DFT results

Calculations on the gas-phase reaction GeEt4 + H2S → GeEt3(SH) + C2H6 with ωB97M-V//PBE0-D3(BJ) (remark: not checked against measurements; the barrier from the reactants' complex may be much higher) yield an apparent enthalpy barrier of the single step at 298 K, relative to infinitely separated reactants of 191.5 kJ/mol, a ΔG^‡ at 298 K, 1 bar for one step, referenced to isolated reactants of 235 kJ/mol, a ΔG^‡ at 500 K, 1 bar for one step, referenced to isolated reactants of 264 kJ/mol and a ΔG^‡ at 700 K, 1 bar for one step, referenced to isolated reactants of 292 kJ/mol. With ωB97M-V//ωB97X-D3(BJ), we obtain for the gas-phase silylation GeH4 + Si2H6 → GeH3SiH3 + SiH4 (remark: not checked against measurements) an activation enthalpy ΔH‡ at 298 K for the singlet pathway from isolated reactants of 293.5 kJ/mol. Calculations on the gas-phase reaction GeMe3(OiPr) → GeHMe3 + Me2CO with CCSD(T)//PBE0-D3(BJ) (remark: not checked against measurements) yield an enthalpy of activation at 298 K (one step) of 254.1 kJ/mol. With PBE0-D3(BJ), we obtain for the gas-phase reaction Sn(dmamp)2 + HF → SnF(dmamp) + Hdmamp (dmamp: 1-dimethylamino-2-methyl-2-propoxo) (remark: not checked against measurements; the saddle lies below the separated products; the reactants first form a complex; the barrier from the reactants' complex may be much higher) an apparent enthalpy barrier of the single step at 298 K, relative to infinitely separated reactants of -33.3 kJ/mol and an activation entropy ΔS‡ at 298 K and 1 bar, elementary step, referenced to the isolated reactants of -149 J/(mol K). With ωB97M(2)//PBE0-D3(BJ), we obtain for the gas-phase reaction HfCl3(NEtMe) → HfHCl3 + MeN=CHMe (remark: not checked against measurements; the saddle lies below the separated products) an enthalpy of activation at 298 K (one step) of 176.0 kJ/mol. Calculations on MoO2I2 + SiH(CH3)3 → MoH(O)2I + SiI(CH3)3 (gas-phase ligand exchange) with PBE0-D3(BJ)//ωB97X-D3(BJ) (remark: not checked against measurements) yield an activation enthalpy ΔH‡ at 298 K for the singlet pathway from isolated reactants of 69.3 kJ/mol. With PBE0-D3(BJ)//ωB97X-D3(BJ), we obtain for the gas-phase oxidative addition RhCl(CO) + CH3CH2I → Rh(C2H5)ClI(CO) (remark: the same calculation in ωB97M-V missed its lab check on activation energies; backside and radical paths weren't searched) an activation enthalpy ΔH‡ at 298 K for the triplet pathway from isolated reactants of 26.5 kJ/mol. With PBE0-D3(BJ)//ωB97X-D3(BJ), we obtain for the gas-phase reaction CH3CH2OH + Si(OH)3(Si(OH)3) → SiH(OH)3 + Si(OH)3(OCH2CH3) (second reactant: a molecular model of an oxygen vacancy, which is an Si-Si bond; surface modeled: silica) (remark: not checked against measurements) an activation enthalpy ΔH‡ at 298 K for the singlet pathway from isolated reactants of 92.4 kJ/mol. Calculations on the gas-phase reaction MoOCl3 + H2 → Mo(O)HCl2 + HCl with r2SCAN-D4//PBE0-D3(BJ) (remark: not checked against measurements) yield an apparent enthalpy barrier of the single step at 298 K, relative to infinitely separated reactants of 101.5 kJ/mol. With r2SCAN-D4//ωB97X-D3(BJ), we obtain for the gas-phase abstraction Ir(acac)(cod) + H → Ir(CH3C(O)CHC(CH2)O)(cod) + H2 (acac: acetylacetonate, cod: 1,5-cyclooctadiene) (remark: the same calculation in ωB97M-V missed its lab check on activation energies) an enthalpic barrier at 298 K from infinitely separated reactants along the doublet reaction path of -3.6 kJ/mol. Calculations on the gas-phase reaction PtMe2(cod) + H2O → PtMe(OH)(cod) + CH4 (cod: 1,5-cyclooctadiene) with PBE0-D3(BJ) (remark: not checked against measurements; the barrier from the reactants' complex may be much higher) yield an apparent enthalpy barrier of the single step at 298 K, relative to infinitely separated reactants of 121.9 kJ/mol and an activation entropy ΔS‡ at 298 K and 1 bar, elementary step, referenced to the isolated reactants of -156 J/(mol K). With r2SCAN-D4//PBE0-D3(BJ), we obtain for the gas-phase reaction AlMeCl2 + HF → AlMeFCl + HCl (remark: not checked against measurements; the saddle lies below the separated products; the reactants first form a complex; the barrier from the reactants' complex may be much higher) an apparent enthalpy barrier of the single step at 298 K, relative to infinitely separated reactants of -54.2 kJ/mol. Calculations on the gas-phase oxygen transfer Ir(MeCp) + N2O → IrO(MeCp) + N2 with ωB97M-V//ωB97X-D3(BJ) (remark: this method missed its lab check on activation energies; strong spin-orbit coupling is left out) yield an activation enthalpy ΔH‡ at 298 K for the triplet pathway from isolated reactants of -129.0 kJ/mol. Calculations on the gas-phase reaction Hf(CH3O)3Cp + C6H5OH → Hf(OC6H5)(CH3O)2Cp + CH3OH (second reactant: a molecular model of a phenolic hydroxyl; surface modeled: an oxidised carbon mask, or a resist) with ωB97M-V//ωB97X-D3(BJ) (remark: not checked against measurements; the saddle lies below the separated products) yield an activation enthalpy ΔH‡ at 298 K for the singlet pathway from isolated reactants of -22.8 kJ/mol. Calculations on the gas-phase oxidative addition Rh(CH2CHCH2)(CO) + NH3 → RhH(CH2CHCH2)(NH2)(CO) with r2SCAN-D4//ωB97X-D3(BJ) (remark: the same calculation in ωB97M-V missed its lab check on activation energies) yield an activation enthalpy ΔH‡ at 298 K for the singlet pathway from isolated reactants of -2.8 kJ/mol. With r2SCAN-D4//PBE0-D3(BJ), we obtain for the gas-phase reaction Zr(OtBu)4 + H2S → Zr(OtBu)3(SH) + tBuOH (remark: not checked against measurements; the saddle lies below the separated products; the barrier from the reactants' complex may be much higher) an apparent enthalpy barrier of the single step at 298 K, relative to infinitely separated reactants of -7.2 kJ/mol.